Computed values

When an In atom (neighbours O at 2.08, 2.10, 2.12, 2.13 and 2.14 Å; nearest metal In at 3.23 Å; 4.66 Å from the defect) at an O vacancy (charge +1; the missing O was bonded to 2 In, 1 Ga and 1 Zn; nearest metals Ga at 1.8 Å, Zn at 2.3 Å, In at 2.4 Å, In at 3.1 Å and Ga at 3.7 Å) in amorphous InGaZnO4 of low density (5.24 g/cm³) is calculated with HSE06 on r²SCAN geometries (remark: not checked against measurements; a learned potential made the glass; this method's Ga and In couplings were 30 to 70% too small in two measured radicals; the isotropic part lacks core polarization; this form is never the stable one in HSE06), the a_iso(¹¹⁵In) is 135 MHz, the ¹¹⁵In A-tensor principal value (smallest by absolute value) is 132 MHz, the ¹¹⁵In hyperfine coupling tensor principal component (intermediate in magnitude) is 132 MHz and the ¹¹⁵In hyperfine coupling tensor principal component (largest in magnitude) is 141 MHz.

When an In atom (neighbours O at 2.08, 2.13, 2.14, 2.18 and 2.20 Å; H at 2.09 Å; nearest metal Ga at 2.91 Å; 2.09 Å from the defect) at an O vacancy holding two H (charge +1; as H2; the missing O was bonded to 2 In, 1 Ga and 1 Zn; nearest metals Zn at 2.3 Å, In at 2.3 Å, In at 2.5 Å, Ga at 2.5 Å and In at 3.3 Å) in amorphous 1:2:1 indium-gallium-zinc oxide is calculated with HSE06 on r²SCAN geometries (remark: not checked against measurements; a learned potential made the glass; this method's Ga and In couplings were 30 to 70% too small in two measured radicals; the isotropic part lacks core polarization; this form is never the stable one in HSE06), the a_iso(¹¹⁵In) is 421 MHz, the ¹¹⁵In A-tensor principal value (smallest by absolute value) is 388 MHz, the ¹¹⁵In hyperfine coupling tensor principal component (intermediate in magnitude) is 389 MHz and the ¹¹⁵In hyperfine coupling tensor principal component (largest in magnitude) is 487 MHz.

When an In atom (neighbours O at 2.08, 2.13, 2.25 and 2.35 Å; nearest metal Zn at 3.19 Å; 2.1 Å from the defect) with the most spin in its sphere at an O vacancy (charge +1; the missing O was bonded to 3 In; nearest metals In at 2.1 Å, In at 2.2 Å, In at 2.6 Å, In at 3.3 Å and Zn at 3.5 Å) in amorphous 2:1:2 indium-gallium-zinc oxide is calculated with LAK on r²SCAN geometries (remark: not checked against measurements; a learned potential made the glass; the isotropic part lacks core polarization; this form is never the stable one in HSE06), the a_iso(¹¹⁵In) is 3097 MHz, the ¹¹⁵In A-tensor principal value (smallest by absolute value) is 3007 MHz, the ¹¹⁵In hyperfine coupling tensor principal component (intermediate in magnitude) is 3008 MHz and the ¹¹⁵In hyperfine coupling tensor principal component (largest in magnitude) is 3276 MHz.

We ran LAK on r²SCAN geometries on an In atom (neighbours O at 2.06, 2.12, 2.17, 2.20, 2.35 and 2.43 Å; nearest metal In at 3.25 Å; 5.93 Å from the defect) at an O vacancy holding one H (charge 0; as H on metal; the missing O was bonded to 4 In; nearest metals In at 1.9 Å, In at 2.3 Å, Zn at 2.6 Å, In at 2.8 Å and In at 2.9 Å) in amorphous In-Ga-Zn oxide (In:Ga:Zn = 10:1:1) (remark: not checked against measurements; a learned potential made the glass; it may ionize in a larger cell; the isotropic part lacks core polarization; this form is never the stable one in HSE06) and found that its a_iso(¹¹⁵In) is 92.0 MHz, its ¹¹⁵In A-tensor principal value (smallest by absolute value) is 89.0 MHz, its ¹¹⁵In hyperfine coupling tensor principal component (intermediate in magnitude) is 89.0 MHz and its ¹¹⁵In hyperfine coupling tensor principal component (largest in magnitude) is 98.0 MHz.